Calculated properties

formula	space group	system	expt.	theory	remark	result
Ba₂AlTe₄	P2₁/m	Br-on-Te substitution (Br(Te)) (site 1 of 3), 1 of 16 replaced	-	DFT-LDA	doubtful	density of states within about 0.4 eV of the Fermi level 0.122 states/eV per atom
FeAl5	P21/m	neutral Fe interstitial, 36-atom cell	-	HSE06 hybrid DFT	-	density of states within about 0.4 eV of the Fermi level 0.261 states/eV per atom
BaAg₃In	-	(100)-oriented slab, about 8 Å thick, with gold in place of the outermost silver	-	r2SCAN meta-GGA	-	density of states within about 0.2 eV of the Fermi level 0.462 states/eV per atom
YZrZn₂(110) surface	P4/mmm	7.2 Å thick film	-	HISS	doubtful: it includes the strain energy of another functional's geometry	surface energy 1.4 J/m²
TaTi₃C₄	Cmmm	neutral Ti monovacancy (V(Ti)) (site 1 of 2), supercell of 32 atoms	-	r2SCAN+D3(BJ)-ATM+SOC	-	density of states within about 0.4 eV of the Fermi level 0.236 states/eV per atom
cadmium(II) oxide	-	(110)-oriented slab, about 11 Å thick, with magnesium in place of the outermost cadmium	-	GGA-PBEsol	-	electron affinity 4.2 eV
SrYCr₂O₈	I4̄m2	Co-on-Cr substitution (Co(Cr)) (site 2 of 2), 1 of 6 replaced	-	r2SCAN meta-GGA	-	lattice constant a 7.345 Å; lattice constant c 6.337 Å; mean distance from the doped site to its 4 nearest neighbours 1.785 Å; change in volume per atom 1.546 %
La₂Au₄GaSi₃	C222	In-on-Si substitution (In(Si)) (4-fold site), 1 of 9 replaced	-	r2SCAN meta-GGA	-	lattice constant a 6.190 Å; lattice constant b 6.191 Å; lattice constant c 10.57 Å; mean distance from the doped site to its 4 nearest neighbours 2.758 Å; change in volume per atom 1.687 %
CsTl₂NbTe₄(001) surface	I4̄2m	4.5 Å thick film	-	HSE06 hybrid DFT	-	mean distance to the nearest neighbour 2.969 Å; distance between the film's outermost nuclei 2.765 Å; shortest distance between two atoms 2.610 Å
InGaP₂(010) surface	Cm	8.0 Å thick film	-	r2SCAN+SOC	-	electron affinity 4.0 eV
24R-silicon carbide	R3m	Cd-on-Si substitution (Cd(Si)) (site 1 of 8), Cd doping level: 4.17%	undoped SiC (24R, R3m): band gap = 2.73 eV (indirect, exciton energy gap, free-exciton binding energy not added, low temperature, optical absorption and luminescence)	DD-r2SCANH	-	theoretical widest gap near the Fermi level 1.051 eV; theoretical gap between filled and empty levels 0.373 eV; net spin moment of the cell 2 μB; largest spin moment on one atom 0.336 μB
RbK2I3	Immm	(100) surface, 10.0 Å film	-	GGA-PBEsol	-	surface energy 0.2 J/m²
SrLaTi₂O₆	Pmn2₁	H-on-O substitution (H(O)) (site 3 of 4), 1 of 24 replaced	-	HSE06 hybrid DFT	doubtful: it includes the strain energy of another functional's geometry	substitution energy 5.4 eV
Hf₄SnC₂Se	P6̄m2	S-on-Se substitution (S(Se)), 1 of 4 replaced	-	HSE06 hybrid DFT	-	substitution energy -0.6 eV
TaW₃Se₆Te₂	Pmm2	Bi-on-Se substitution (Bi(Se)) (site 1 of 3), Bi doping level: 4.17%	-	optB88-vdW	-	density of states within about 0.4 eV of the Fermi level 0.374 states/eV per atom
Pd₅Sn₂	C2/c	Bi-on-Sn substitution (Bi(Sn)), 1 of 8 replaced	-	GGA-PBEsol	-	substitution energy 0.9 eV
LaPd₂Au(001) surface	Pmma	20.5 Å thick film	-	SOGGA	-	density of states within about 0.2 eV of the Fermi level 0.402 states/eV per atom
Zr5In	Cmmm	(010) surface, 20.4 Å film	-	HSE06 hybrid DFT	-	theoretical band gap 0.0 eV
LaRhGa3	I4mm	-	-	PET-OMAD-S (machine-learned potential)	-	volume 19 Å³ per atom
La₂FeAlO₆	I4/m	-	-	AM05	not the ground state	theoretical gap between filled and empty levels 0.299 eV
Hf₄NbC₅	C2/m	Sc-on-Hf substitution (Sc(Hf)) (site 1 of 2), 1 of 12 replaced	-	r2SCAN meta-GGA	-	density of states within about 0.4 eV of the Fermi level 0.197 states/eV per atom
Rb₃OI	P6₃/mmc	neutral I monovacancy (V(I)), supercell of 30 atoms	-	DFT-LDA	doubtful: the run may have ended in a false, metastable or unconverged electronic or spin state	net spin moment of the cell 0.000 μB; largest spin moment on one atom 0.000 μB
Ir4Ga3Al	P4/mmm	neutral Al-on-Ga antisite (site 1 of 2), 32-atom cell, from the pure elements	-	MS-PBEl	doubtful: it includes the strain energy of another functional's geometry	formation energy -1.1 eV
SnSTe	Imma	(110) surface, 8.3 Å film	-	r2SCAN meta-GGA	doubtful: this method may have relaxed the cell to another structure than the given one	ionization potential 5.8 eV